Simulation summary

| crystal | space group | case | functional | remark | result |
|---|---|---|---|---|---|
| Al3Sc (L12, Cu3Au structure type), Σ5 (210)[001] symmetric tilt GB, Mn on Al site | - | one Al atom replaced by solute per 1.12 nm² of GB, 3.9 Å from the boundary plane | r2SCAN | not checked against measurements | segregation energy from a substitutional site in bulk Al3Sc (negative if bound) -0.12 eV |
| Ge(111) capped by a monolayer of Br, one on each topmost Ge | - | etch step (*Ge)2GeBr2 + HBr(g) → (*Ge)GeBr3 + *GeH (HBr breaking the Ge-Ge back bond; once the site has reacted with 1 Br2), 1.25 nm^2 surface supercell | r²SCAN+rVV10 | an adsorbed atom starts beneath the surface; includes the strain of a crowded layer; other bonds change too | zero-point correction to the reaction energy (from the separated reactants to the product) 0.04 eV |
| gas-phase reaction [SrMe2]2 → 2 SrMe2 | - | - | a collision-limit estimate on ωB97M(2)//PBE0-D3(BJ) | not checked against measurements | log10 of an upper bound on the high-pressure rate constant in s⁻¹ (200 °C) -6.5; log10 of an upper bound on the high-pressure rate constant in s⁻¹ (300 °C) -2.1; log10 of an upper bound on the high-pressure rate constant in s⁻¹ (400 °C) 0.9 |
| amorphous InGaZnO4 with a low mass density of 5.53 g cm⁻³ | - | Zn atom (bonded to 4 O; 2.50 Å from the defect) at an O vacancy (charge 0; the missing O was bonded to 1 Ga and 2 Zn; nearest metals Zn at 1.7 Å, Ga at 1.9 Å, Zn at 2.5 Å, Zn at 3.3 Å and Ga at 3.8 Å) | HSE06 on r²SCAN geometries | such values missed their lab check; a learned potential made the glass; it may ionize in a larger cell | quadrupole coupling C_Q of ⁶⁷Zn -33.0 MHz |
| cubic Mo3Al | Pm-3n | oxygen displaced off-center from the aluminum lattice site | RPBE + defect scattering theory | not checked against measurements | residual resistivity in the dilute limit 30.9 μΩ cm per at.% |
| gaseous Ir(allyl)(CO) | - | name: (allyl)(carbonyl)iridium | binary-encounter-Bethe (BEB) theory on Hartree-Fock orbitals with an ωB97M-V threshold | not checked against measurements; Hartree-Fock's electronic state may differ from DFT's | total electron-impact ionization cross section at 8 eV 0.0977 Å²; total electron-impact ionization cross section at 10 eV 0.623 Å²; total electron-impact ionization cross section at 12 eV 1.75 Å²; total electron-impact ionization cross section at 15 eV 3.60 Å²; total electron-impact ionization cross section at 20 eV 6.85 Å²; total electron-impact ionization cross section at 30 eV 11.8 Å² |
| Si0.5Ge0.5(100)-(2×1), one H per dimer atom, with 2.4 HCl nm⁻² adsorbed | - | reaction HCl(g) → HCl(surface, split or whole), 1.23 nm^2 surface supercell | HSE06//r²SCAN+rVV10 | r2SCAN+rVV10 missed its lab check on metals; a rebuilt layer, which a real surface needn't reach; one random arrangement of the alloy | mean reaction energy (from zero up to this coverage) -0.66 eV; mean reaction energy (from 1.6 per nm² up to this coverage) -0.61 eV |
| Mo(110) with adsorbed C6H6 | - | - | RPBE//rev-vdW-DF2 | the same calculation in rev-vdW-DF2 missed its lab check | adsorption energy (negative if bound) -0.94 eV; formation energy (against CH4(g) and H2(g)) 6.06 eV |
| single interstitial Mo atom in a-Si2N2O | - | charge state +1, EF at midgap, averaged over the lowest-energy site of each cell | r²SCAN+rVV10 on r²SCAN geometries | not checked against measurements; a learned potential made the glass; the guest binds to a flaw of the glass in some cells; the glass settled further in some cells | solution energy (against bulk Mo) 2.93 eV; solution energy (against a free Mo atom) -3.06 eV |
| alpha-GeSe | Pnma | interstitial Cu | DD-RSH-CAM | a lower state may be missing; less sure for a partly filled d or f shell; this method missed its lab check | transition level above valence band (+1/-1) 1.03 eV; transition level below conduction band (+1/-1) 0.26 eV |
| β-Si3N4 | P63/m | As on N's site, charge +2, on the N site with 3 Si at 1.73 Å, atom: N with 3 Si at 1.89 Å and 1 As at 2.05 Å, 2.0 Å from the defect | HSE06 ΔSCF on r²SCAN geometries | such values missed their lab check | core-level N 1s binding-energy shift (relative to the same site in the perfect crystal) 2.91 eV; core-level N 1s binding-energy shift (relative to the mean over N's sites in the perfect crystal) 2.61 eV |
| gaseous TeHMe | - | - | PBE0-D3(BJ) | - | dipole moment 1.20 D; HOMO energy -6.10 eV; computed HOMO-LUMO gap 5.28 eV; zero-point energy 112.7 kJ/mol; standard entropy at 298 K 279 J/(mol K); harmonic wavenumber of the strongest infrared band 2151 cm-1 |
| the gas-phase dissociative ionization e⁻ + HfCp2Br2 → HfCp2Br⁺ + Br + 2 e⁻ | - | - | PBE0-D3(BJ)//ωB97X-D3(BJ) | not checked against measurements | thermochemical threshold energy at 0 K 9.84 eV |
| bare W(110) slab | - | surface W atom (bonded to 10 W, and to C and Co of the adsorbate; level with the adsorbate-free surface's top heavy atom) beside the adsorbed product of the step CoCp(CO)2 → Co(C5H5)(CO)* + CO*, adsorption density 0.88 nm⁻² | RPBE ΔSCF on r²SCAN+rVV10 geometries | its lab check passed, but had no case like this; the product may have lower forms | core-level W 4f7/2 binding energy (from the Fermi level, calibrated to one measured line) 31.12 eV; core-level W 4f7/2 binding-energy shift (relative to the substrate's own line) -0.27 eV |
| monoclinic HfO2(-111) hydroxylated to 2.3 bridged and 2.3 terminal OH groups/nm² | - | surface O atom (bonded to 3 Hf, and to Al of the adsorbate; 1.1 Å below the adsorbate-free surface's top heavy atom) beside intact adsorbed AlCl3, adsorption density 0.76 nm⁻² | HSE06 ΔSCF on r²SCAN+rVV10 geometries | its lab check passed, but had no case like this | core-level O 1s binding energy (from the vacuum level of the adsorbate-free surface, calibrated to one measured line) 535.33 eV; core-level O 1s binding-energy shift (relative to the substrate's own line) 0.13 eV |
| gas-phase reaction [Mg(OEt)2]2 → 2 Mg(OEt)2 | - | - | ωB97M(2)//PBE0-D3(BJ) | not checked against measurements | dissociation enthalpy at 298 K 285.1 kJ/mol |